First-principles data

MgInAl (space group P4/nmm), neutral In vacancy, 54-atom cell, from the pure elements
functional: r2SCAN+SOC
remark: doubtful: it includes the strain energy of another functional's geometry
E_form: 0.41 eV

Sc2CoGa (space group P4/mmm, tetragonal), Sc_Co^{×} center, 32-atom supercell, referenced to the pure elements
functional: GGA-PBEsol
E_form: 1.88 eV

Pb5SnSSe5 (space group P1), neutral Se vacancy (site 2 of 5), 36-atom cell, from the pure elements
functional: GGA-PBEsol
E_form: 2.24 eV

W2Mo3S4Se6 (space group Cm), neutral S vacancy (site 1 of 4), 30-atom cell, from the pure elements
functional: rMS-RPBEl
remark: doubtful: it includes the strain energy of another functional's geometry
E_form: 2.65 eV

MgV2Ga4 (space group I4/mmm, tetragonal), Vac_Mg^{×} center, 28-atom supercell, referenced to the pure elements
functional: GGA-PBEsol
E_form: 0.48 eV

Sc6Ru5Co (space group Immm, orthorhombic), V_Sc^{×} center (next to 2 Co and 6 Ru), 24-atom supercell, referenced to the pure elements
functional: r2SCAN+rVV10
E_form: 5.15 eV

Ga3Al3P4As2 (space group Cm, monoclinic), V_Ga^{×} center (site 3 of 3), 36-atom supercell, referenced to the pure elements
functional: GGA-PBEsol
E_form: 3.85 eV

Ti3Ru2Au (space group P4/mmm), neutral Ti-on-Au antisite, 24-atom cell, from the pure elements
functional: MACE-MPA-0 (machine-learned potential)
E_form: 0.55 eV

CdZn3Sn2O8 (space group R-3m, rhombohedral), Cd_Zn^{×} center, 28-atom supercell, referenced to the pure elements
functional: r2SCAN+D3(BJ)
E_form: 0.89 eV

HgZn4S3Te2 (space group Cm, monoclinic), V_S^{×} center (site 2 of 3), 30-atom supercell, referenced to the pure elements
functional: DFT-LDA
remark: doubtful: it includes the strain energy of another functional's geometry
E_form: 3.84 eV

HfZrGe2O8 (space group Pm, monoclinic), Zr_Hf^{×} center, 48-atom supercell, referenced to the pure elements
functional: revTPSS
remark: doubtful: it includes the strain energy of another functional's geometry
E_form: 0.47 eV

InGa2Al2P5 (space group Cm, monoclinic), V_Ga^{×} center (site 1 of 2), 30-atom supercell, referenced to the pure elements
functional: DFT-LDA
remark: doubtful: it includes the strain energy of another functional's geometry
E_form: 4.73 eV